Simulation summary

Task: estimate the DFT-r2SCAN result for PbGe14Si [P3m1] (at 2 GPa).
Answer: lattice parameter a 4.004 Å, c-axis lattice parameter 26.51 Å, density 5.651 g cm⁻³, mean nearest-neighbour distance 2.442 Å, shortest Pb–neighbor distance in the first coordination shell 2.601 Å and longest Pb bond length in the first coordination shell 2.700 Å